Computed values

When TaVN in P4/nmm is calculated with PET-OMAD-S (machine-learned potential), the elastic constant C44 is 129.4 GPa, the νH is 0.260, the polycrystalline longitudinal elastic wave velocity vl is 6.283 km s⁻¹, the transverse wave speed cT in a polycrystalline solid is 3.579 km s⁻¹ and the ΘD (elastic) is 527.3 K.
When zircon-type scandium orthophosphate is calculated with PET-OMAD-S (machine-learned potential), the elastic constant C44 is 96.37 GPa, the νH is 0.275, the polycrystalline longitudinal elastic wave velocity vl is 8.532 km s⁻¹, the transverse wave speed cT in a polycrystalline solid is 4.756 km s⁻¹ and the ΘD (elastic) is 720.8 K.